DFT results

[r²SCAN] ZnSr2O2Br2 in C2/m, biaxially strained by +1% in the (100) plane: length of lattice vector a = 11.45 Å, cell parameter along the b axis = 4.056 Å, c lattice constant = 7.942 Å, ρ = 4.609 g/cm3, average distance from each atom to its closest neighbor = 2.374 Å, shortest O–X distance (X in the first shell) = 1.789 Å
[rev-vdW-DF2] BSe in R-3m (remark: without LO-TO splitting): highest-frequency Γ mode without LO–TO splitting = 1027 cm^-1